DFT results

When SZn (P3m1) is calculated with PET-OMAD-S+D3(BJ) (machine-learned potential), the frequency of the lowest Γ-point optical mode (negative values denote imaginary frequencies) is 32.88 1/cm.